Q: What does r2SCAN give for HfSi₂/Ge (111)?
A: The interface energy is 0.731 J/m².

Task: estimate the r2SCAN result for Sn/AlP (110).
Answer: interface energy 0.791 J/m²

Q: What does r2SCAN give for Pb/Ge (001)?
A: The interface energy is 0.710 J/m².

Q: What does r2SCAN give for Pt/In₂AsP (110)?
A: The interface energy is -0.839 J/m².

Task: estimate the r2SCAN result for Ta on CdS(000-1).
Answer: interface energy -0.410 J/m²

Task: estimate the r2SCAN result for Hf₃Ge₂/Ge (110).
Answer: interface energy 1.20 J/m²

Q: What does r2SCAN give for In/GaSb (110)?
A: The interface energy is 0.233 J/m².

Task: estimate the r2SCAN result for Ag/Ge (001).
Answer: interface energy 0.859 J/m²